the reaction Mo((CH3)3CN)Cl2* → Mo((CH3)3CN)Cl* + Cl* on Mo(110) by harmonic transition-state theory on optB88-vdW//rev-vdW-DF2 (remark: the same calculation in rev-vdW-DF2 missed its lab check on barriers; no saddle, as the path falls straight to the products) -> log10 of the reverse reaction rate per site in s⁻¹ at unit coverages and 300 °C 6.8
ALD surface step HI* + F* → HF* + I* on Rh(111) with 11.9 nm⁻² of preadsorbed F, A = 1.01 nm² by harmonic transition-state theory on r²SCAN+rVV10//rev-vdW-DF2 (remark: the same calculation in rev-vdW-DF2 missed its lab check on clean surfaces' barriers; an adsorbed state may be short-lived; the path may rise further; only an estimate, as no saddle converged; the slab's lower magnetic state isn't used) -> log10 of the reverse reaction rate per site in s⁻¹ at unit coverages and 300 °C -7.8